DFT results

Compound	Space group	System	Method	Remark	Result
carbon	#166	uniaxial [1-100] strain of +0.5%	vdW-DF2	-	strain energy per atom 0.690 meV per atom; uniaxial normal stress (compression negative) 4.726 GPa
magnesium metagermanate	#12	(001) in-plane biaxial strain of +2%	rigid-ion Morse (force field)	-	strain energy per atom 6.936 meV per atom; mean in-plane normal stress in the tension-positive convention 4.883 GPa
Ga1 O8 P2 Sc1	#81	(001) in-plane biaxial strain of +2%	HSEsol	doubtful: it includes the strain energy of another functional's geometry	strain energy per atom 0.636 meV per atom
zirconium(IV) telluride	-	2D slab, uniaxially strained by +1% along a shortest lattice vector	CHGNet 0.3.0 (machine-learned potential)	-	strain energy per atom 0.146 meV per atom; uniaxial stress (tension positive) 0.112 N/m